Calculated properties

[TASK] ordered Ga0.125Al0.875As (space group #25): orientationally averaged effective hole mass (harmonic average) = 0.279 m0
[HSE06+D3(BJ)] C5H10CdN4O4S2 (space group #19), P = 4 GPa (remark: doubtful): orientationally averaged effective hole mass (harmonic average) = 3.713 m0
[SCAN] TeAsI (space group #12): orientationally averaged effective hole mass (harmonic average) = 0.981 m0
[PBEsol] cubic perovskite PbTiO3: orientationally averaged effective hole mass (harmonic average) = 0.414 m0, median optical excitation energy = 5.056 eV
[rVV10] C4H4N6O5 (space group #14) (remark: doubtful): orientationally averaged effective hole mass (harmonic average) = 4.773 m0
[HSE06] TlVF8 (space group #38), +1% axial strain in the [001] direction (remark: doubtful): orientationally averaged effective hole mass (harmonic average) = 0.838 m0
[optB88-vdW] S2As2O9 (space group #14), P = 0.5 GPa: orientationally averaged effective hole mass (harmonic average) = 2.708 m0
[r²SCAN] Sn3P4 (space group P-43m), +1.6% biaxial strain in the (111) plane: orientationally averaged effective hole mass (harmonic average) = 0.346 m0, median optical excitation energy = 3.775 eV, E_strain = 4.409 meV atom⁻¹, avg. in-plane stress (+ = tension) = 1.727 GPa
[r2SCAN+D3(BJ)] Hf4O4TeS3 (space group #38): orientationally averaged effective hole mass (harmonic average) = 0.420 m0, total energy with respect to the I4mm configuration with 57% unlike-atom pairs = 2.885 meV atom⁻¹
[PBEsol] γ-TaNO, -0.8% (100) biaxial strain: orientationally averaged effective hole mass (harmonic average) = 1.044 m0, E_strain = 2.011 meV atom⁻¹, avg. in-plane stress (+ = tension) = -2.830 GPa
[OFR2] Mg2Hf2SnO8 (space group C2/m) (remark: doubtful): orientationally averaged effective hole mass (harmonic average) = 2.333 m0
[r2SCAN+D3(BJ)] C2H7N3S2 (space group P-1), at 3 GPa (remark: doubtful: the cell may not be fully relaxed): orientationally averaged effective hole mass (harmonic average) = 3.284 m0